DFT results

rev-vdW-DF2 gives Ta((CH3)3CNH)(NH3) adsorbed on N-terminated ε-TaN(10-11) an intramolecular C–N bond length of the adsorbed species of 1.50 angstrom. rev-vdW-DF2 gives CH3C(CH2)N adsorbed on the Al/Ni termination of NiAl(110) an intramolecular C–N bond length of the adsorbed species of 1.34 angstrom. rev-vdW-DF2 predicts that CH2CN adsorbed on Si-terminated TaSi2(10-12) has an intramolecular C–N bond length of the adsorbed species of 1.40 angstrom. rev-vdW-DF2 gives CH3C(CH)N adsorbed on the Co/Si termination of CoSi(100) an intramolecular C–N bond length of the adsorbed species of 1.39 angstrom.